Simulation summary

* Nb5N6 [P6_3/mcm, hexagonal], relaxed using the r2SCAN functional: HSE06 hybrid DFT specific Sharvin conductance, (0001) plane 0.459 ×10¹⁵ S/m², specific Sharvin conductance, (10-10) plane 0.355 ×10¹⁵ S/m², specific Sharvin conductance, (11-20) plane 0.355 ×10¹⁵ S/m², specific Sharvin conductance, (10-11) plane 0.392 ×10¹⁵ S/m²